Simulation summary

compound & theory & remark & E$_{ads}$ (vs. isolated atom, negative = bound) [eV] \\
\hline
W/Cl/Si(100)-(2×1) (single W adatom, one Cl per dimer atom) & HSE06+D3(BJ)//r2SCAN+rVV10 & the same calculation in r2SCAN+rVV10 missed its lab check on metal adatoms; the adatom is metastable, as it's lower once it enters or rearranges the surface; it lies within the top layers, so is no ordinary adatom & -3.707 \\
Al monomer on Al(111) & GGA-PBEsol & the same calculation in r2SCAN+rVV10 missed its lab check on metal adatoms & -2.974 \\
Cl_1 on Cu(111) & RPBE & not checked against measurements & -2.875 \\
lone copper adatom on a pseudomorphic Pt monolayer film on Ru(0001) & r2SCAN+rVV10 & this method missed its lab check on metal adatoms; the added element's arrangement is assumed & -3.377 \\
single Cu adatom on Mo(110) with 0.25 ML Mn substituted into the top layer & RPBE & the same calculation in r2SCAN+rVV10 missed its lab check on metal adatoms; the added element's arrangement is assumed & -2.922 \\
F_1 on Ni(111) & RPBE & not checked against measurements & -3.694 \\
single W adatom on monolayer WS$_2$ & r2SCAN+rVV10 & this method missed its lab check on metal adatoms; the adatom is metastable, as it's lower once it enters or rearranges the surface & -1.421 \\
a single Fe adatom on Co(0001) & RPBE & the same calculation in r2SCAN+rVV10 missed its lab check on metal adatoms & -3.428 \\
Mn_1 on clean GaN(10$\bar{1}$0) & r2SCAN+rVV10 & this method missed its lab check on metal adatoms & -2.509 \\
Rh_1 on clean NiAl(110) & r2SCAN+rVV10 & this method missed its lab check on metal adatoms & -4.603 \\
a single Ni adatom on bare TiN(100) & r2SCAN+rVV10 & this method missed its lab check on metal adatoms; the program warned about an electronic state & -2.648 \\
a single Ti adatom on monolayer MoS2 & HSE06+D3(BJ)//r2SCAN+rVV10 & the same calculation in r2SCAN+rVV10 missed its lab check on metal adatoms; the adatom is metastable, as it's lower once it enters or rearranges the surface; functionals disagree on its spin & -2.356 \\
Cu/Pd(2 ML)/W(110) (single adatom, pseudomorphic film) & RPBE & the same calculation in r2SCAN+rVV10 missed its lab check on metal adatoms; the added element's arrangement is assumed & -2.635 \\
Mn_1 on Ta(110) & r2SCAN+rVV10 & this method missed its lab check on metal adatoms & -3.480 \\
lone copper adatom on otherwise adsorbate-free β-Mo$_2$N(001) & RPBE & the same calculation in r2SCAN+rVV10 missed its lab check on metal adatoms & -2.631 \\
hafnium adatom on graphene & r2SCAN+rVV10 & this method missed its lab check on metal adatoms; functionals disagree on its spin & -1.602 \\